{"formula": "Mo", "sg": "Im-3m", "case": "I bound to a monovacancy, I in 14-fold Mo coordination", "xc": "DFT-r2SCAN", "nearest I–Mo separation [Å]": 2.78, "off-centre distance of iodine from the closest ideal molybdenum site (vacated) [Å]": 0.00}